Calculated properties

1. Lu3BiMo2O12 (space group P-1): r²SCAN+U BTE-calculated LTC along the a axis at room temperature using r2SCAN+U 2.56 W/(m·K), lattice thermal conductivity along the b axis at room temperature (BTE, r2SCAN+U) 3.43 W/(m·K), phonon thermal conductivity in the c direction at room temperature from the BTE with r2SCAN+U force constants 1.67 W/(m·K), largest eigenvalue of κ_lat (r2SCAN+U, phonon BTE, T = 300 K) 3.44 W/(m·K), Λ_50 (r2SCAN+U phonon BTE, 300 K) 8.0 nm, directionally averaged isotopically pure lattice thermal conductivity κ_lat at room temperature from the Boltzmann transport equation with r²SCAN+U 2.53 W/(m·K)
2. monoclinic CuO (space group C2/c, #15): r²SCAN+U (remark: without scattering by spins) BTE-calculated LTC along the a axis at room temperature using r2SCAN+U 67.54 W/(m·K), lattice thermal conductivity along the b axis at room temperature (BTE, r2SCAN+U) 44.58 W/(m·K), phonon thermal conductivity in the c direction at room temperature from the BTE with r2SCAN+U force constants 34.21 W/(m·K), largest eigenvalue of κ_lat (r2SCAN+U, phonon BTE, T = 300 K) 68.95 W/(m·K), directionally averaged isotopically pure lattice thermal conductivity κ_lat at room temperature from the Boltzmann transport equation with r²SCAN+U 49.79 W/(m·K); vs observed: thermal conductivity = 13.5 W/(m K) (298 K), thermal conductivity = 17.7 W/(m K) (ceramic, 310.9 K)
3. CuHg₃O₄ (space group P2₁/c, #14): r²SCAN+U (remark: without scattering by spins) BTE-calculated LTC along the a axis at room temperature using r2SCAN+U 2.83 W/(m·K), lattice thermal conductivity along the b axis at room temperature (BTE, r2SCAN+U) 2.04 W/(m·K), phonon thermal conductivity in the c direction at room temperature from the BTE with r2SCAN+U force constants 3.02 W/(m·K), largest eigenvalue of κ_lat (r2SCAN+U, phonon BTE, T = 300 K) 3.28 W/(m·K), directionally averaged isotopically pure lattice thermal conductivity κ_lat at room temperature from the Boltzmann transport equation with r²SCAN+U 2.63 W/(m·K)
4. NiO₃Ra (space group Cmc2₁, #36): r²SCAN+U (remark: without scattering by spins) BTE-calculated LTC along the a axis at room temperature using r2SCAN+U 1.77 W/(m·K), lattice thermal conductivity along the b axis at room temperature (BTE, r2SCAN+U) 1.17 W/(m·K), phonon thermal conductivity in the c direction at room temperature from the BTE with r2SCAN+U force constants 2.43 W/(m·K), largest eigenvalue of κ_lat (r2SCAN+U, phonon BTE, T = 300 K) 2.43 W/(m·K), directionally averaged isotopically pure lattice thermal conductivity κ_lat at room temperature from the Boltzmann transport equation with r²SCAN+U 1.79 W/(m·K)
5. Ta2V4O9 (space group P-1): r²SCAN+U (remark: without scattering by spins) BTE-calculated LTC along the a axis at room temperature using r2SCAN+U 11.21 W/(m·K), lattice thermal conductivity along the b axis at room temperature (BTE, r2SCAN+U) 12.23 W/(m·K), phonon thermal conductivity in the c direction at room temperature from the BTE with r2SCAN+U force constants 11.39 W/(m·K), largest eigenvalue of κ_lat (r2SCAN+U, phonon BTE, T = 300 K) 13.93 W/(m·K), directionally averaged isotopically pure lattice thermal conductivity κ_lat at room temperature from the Boltzmann transport equation with r²SCAN+U 11.83 W/(m·K)
6. columbite-type NiO₆V₂ (space group Pbcn, #60): r²SCAN+U (remark: without scattering by spins) BTE-calculated LTC along the a axis at room temperature using r2SCAN+U 5.57 W/(m·K), lattice thermal conductivity along the b axis at room temperature (BTE, r2SCAN+U) 4.91 W/(m·K), phonon thermal conductivity in the c direction at room temperature from the BTE with r2SCAN+U force constants 7.69 W/(m·K), largest eigenvalue of κ_lat (r2SCAN+U, phonon BTE, T = 300 K) 7.69 W/(m·K), directionally averaged isotopically pure lattice thermal conductivity κ_lat at room temperature from the Boltzmann transport equation with r²SCAN+U 6.12 W/(m·K)
7. BiNiO₄ (space group I4₁md, #109): r²SCAN+U (remark: without scattering by spins) BTE-calculated LTC along the a axis at room temperature using r2SCAN+U 6.53 W/(m·K), lattice thermal conductivity along the b axis at room temperature (BTE, r2SCAN+U) 6.53 W/(m·K), phonon thermal conductivity in the c direction at room temperature from the BTE with r2SCAN+U force constants 10.17 W/(m·K), largest eigenvalue of κ_lat (r2SCAN+U, phonon BTE, T = 300 K) 10.17 W/(m·K), directionally averaged isotopically pure lattice thermal conductivity κ_lat at room temperature from the Boltzmann transport equation with r²SCAN+U 7.78 W/(m·K)
8. Cr₂O₁₀TiV₂ (space group Pc, #7): r²SCAN+U (remark: without scattering by spins) BTE-calculated LTC along the a axis at room temperature using r2SCAN+U 7.61 W/(m·K), lattice thermal conductivity along the b axis at room temperature (BTE, r2SCAN+U) 7.56 W/(m·K), phonon thermal conductivity in the c direction at room temperature from the BTE with r2SCAN+U force constants 8.69 W/(m·K), largest eigenvalue of κ_lat (r2SCAN+U, phonon BTE, T = 300 K) 8.73 W/(m·K), directionally averaged isotopically pure lattice thermal conductivity κ_lat at room temperature from the Boltzmann transport equation with r²SCAN+U 7.97 W/(m·K)
9. BeCo2O4 (space group P63mc): r²SCAN+U+rVV10 BTE-calculated LTC along the a axis at room temperature using r2SCAN+U 66.19 W/(m·K), lattice thermal conductivity along the b axis at room temperature (BTE, r2SCAN+U) 66.19 W/(m·K), phonon thermal conductivity in the c direction at room temperature from the BTE with r2SCAN+U force constants 65.05 W/(m·K), four-phonon scattering fraction for heat-carrying modes at room temperature from the Boltzmann transport equation with r2SCAN+U 1.0 %, Λ_50 (r2SCAN+U phonon BTE, 300 K) 147.0 nm, directionally averaged isotopically pure lattice thermal conductivity κ_lat at room temperature from the Boltzmann transport equation with r²SCAN+U 66.04 W/(m·K)
10. O₈W₃Zn₂ (space group R3̄m, #166): r²SCAN+U BTE-calculated LTC along the a axis at room temperature using r2SCAN+U 12.70 W/(m·K), lattice thermal conductivity along the b axis at room temperature (BTE, r2SCAN+U) 12.70 W/(m·K), phonon thermal conductivity in the c direction at room temperature from the BTE with r2SCAN+U force constants 3.89 W/(m·K), largest eigenvalue of κ_lat (r2SCAN+U, phonon BTE, T = 300 K) 12.70 W/(m·K), Λ_50 (r2SCAN+U phonon BTE, 300 K) 57.1 nm, directionally averaged isotopically pure lattice thermal conductivity κ_lat at room temperature from the Boltzmann transport equation with r²SCAN+U 9.90 W/(m·K)
11. LuNiO₃ perovskite (space group P2₁/c, #14): r²SCAN+U (remark: without scattering by spins) BTE-calculated LTC along the a axis at room temperature using r2SCAN+U 5.85 W/(m·K), lattice thermal conductivity along the b axis at room temperature (BTE, r2SCAN+U) 6.81 W/(m·K), phonon thermal conductivity in the c direction at room temperature from the BTE with r2SCAN+U force constants 5.98 W/(m·K), largest eigenvalue of κ_lat (r2SCAN+U, phonon BTE, T = 300 K) 6.81 W/(m·K), directionally averaged isotopically pure lattice thermal conductivity κ_lat at room temperature from the Boltzmann transport equation with r²SCAN+U 6.31 W/(m·K)
12. CuGeO₃ (space group R3̄, #148): r²SCAN+U (remark: without scattering by spins) BTE-calculated LTC along the a axis at room temperature using r2SCAN+U 3.04 W/(m·K), lattice thermal conductivity along the b axis at room temperature (BTE, r2SCAN+U) 3.04 W/(m·K), phonon thermal conductivity in the c direction at room temperature from the BTE with r2SCAN+U force constants 3.81 W/(m·K), largest eigenvalue of κ_lat (r2SCAN+U, phonon BTE, T = 300 K) 3.81 W/(m·K), directionally averaged isotopically pure lattice thermal conductivity κ_lat at room temperature from the Boltzmann transport equation with r²SCAN+U 3.32 W/(m·K)
13. MnNiO₃ (space group R3c, #161): r²SCAN+U (remark: without scattering by spins) BTE-calculated LTC along the a axis at room temperature using r2SCAN+U 25.99 W/(m·K), lattice thermal conductivity along the b axis at room temperature (BTE, r2SCAN+U) 25.99 W/(m·K), phonon thermal conductivity in the c direction at room temperature from the BTE with r2SCAN+U force constants 28.25 W/(m·K), largest eigenvalue of κ_lat (r2SCAN+U, phonon BTE, T = 300 K) 28.25 W/(m·K), directionally averaged isotopically pure lattice thermal conductivity κ_lat at room temperature from the Boltzmann transport equation with r²SCAN+U 27.23 W/(m·K)
14. Mo₃O₈Zn₂ (space group P6₃mc, #186): r²SCAN+U BTE-calculated LTC along the a axis at room temperature using r2SCAN+U 11.36 W/(m·K), lattice thermal conductivity along the b axis at room temperature (BTE, r2SCAN+U) 11.36 W/(m·K), phonon thermal conductivity in the c direction at room temperature from the BTE with r2SCAN+U force constants 7.12 W/(m·K), largest eigenvalue of κ_lat (r2SCAN+U, phonon BTE, T = 300 K) 11.36 W/(m·K), Λ_50 (r2SCAN+U phonon BTE, 300 K) 72.6 nm, directionally averaged isotopically pure lattice thermal conductivity κ_lat at room temperature from the Boltzmann transport equation with r²SCAN+U 10.17 W/(m·K)
15. Na2PbNiO4 (space group P2/m): r²SCAN+U (remark: without scattering by spins) BTE-calculated LTC along the a axis at room temperature using r2SCAN+U 6.10 W/(m·K), lattice thermal conductivity along the b axis at room temperature (BTE, r2SCAN+U) 7.41 W/(m·K), phonon thermal conductivity in the c direction at room temperature from the BTE with r2SCAN+U force constants 3.98 W/(m·K), largest eigenvalue of κ_lat (r2SCAN+U, phonon BTE, T = 300 K) 7.41 W/(m·K), directionally averaged isotopically pure lattice thermal conductivity κ_lat at room temperature from the Boltzmann transport equation with r²SCAN+U 5.72 W/(m·K)
16. CuO₂Rh (space group P6₃/mmc, #194): r²SCAN+U BTE-calculated LTC along the a axis at room temperature using r2SCAN+U 76.32 W/(m·K), lattice thermal conductivity along the b axis at room temperature (BTE, r2SCAN+U) 76.32 W/(m·K), phonon thermal conductivity in the c direction at room temperature from the BTE with r2SCAN+U force constants 64.07 W/(m·K), largest eigenvalue of κ_lat (r2SCAN+U, phonon BTE, T = 300 K) 76.32 W/(m·K), Λ_50 (r2SCAN+U phonon BTE, 300 K) 103.3 nm, directionally averaged isotopically pure lattice thermal conductivity κ_lat at room temperature from the Boltzmann transport equation with r²SCAN+U 75.11 W/(m·K)
17. CrMg₃₀O₃₂Zn (space group P4/mmm, #123): r²SCAN+U (remark: without scattering by spins) BTE-calculated LTC along the a axis at room temperature using r2SCAN+U 24.32 W/(m·K), lattice thermal conductivity along the b axis at room temperature (BTE, r2SCAN+U) 24.32 W/(m·K), phonon thermal conductivity in the c direction at room temperature from the BTE with r2SCAN+U force constants 22.69 W/(m·K), largest eigenvalue of κ_lat (r2SCAN+U, phonon BTE, T = 300 K) 24.32 W/(m·K), directionally averaged isotopically pure lattice thermal conductivity κ_lat at room temperature from the Boltzmann transport equation with r²SCAN+U 24.68 W/(m·K)
18. Ca₂Cu₃O₅ (space group Cmmm, #65): r²SCAN+U (remark: without scattering by spins) BTE-calculated LTC along the a axis at room temperature using r2SCAN+U 7.86 W/(m·K), lattice thermal conductivity along the b axis at room temperature (BTE, r2SCAN+U) 5.84 W/(m·K), phonon thermal conductivity in the c direction at room temperature from the BTE with r2SCAN+U force constants 5.26 W/(m·K), largest eigenvalue of κ_lat (r2SCAN+U, phonon BTE, T = 300 K) 7.86 W/(m·K), directionally averaged isotopically pure lattice thermal conductivity κ_lat at room temperature from the Boltzmann transport equation with r²SCAN+U 6.36 W/(m·K)
19. NiO₃Pt (space group C2/m, #12): r²SCAN+U (remark: without scattering by spins) BTE-calculated LTC along the a axis at room temperature using r2SCAN+U 12.83 W/(m·K), lattice thermal conductivity along the b axis at room temperature (BTE, r2SCAN+U) 15.59 W/(m·K), phonon thermal conductivity in the c direction at room temperature from the BTE with r2SCAN+U force constants 6.98 W/(m·K), largest eigenvalue of κ_lat (r2SCAN+U, phonon BTE, T = 300 K) 15.59 W/(m·K), directionally averaged isotopically pure lattice thermal conductivity κ_lat at room temperature from the Boltzmann transport equation with r²SCAN+U 11.45 W/(m·K)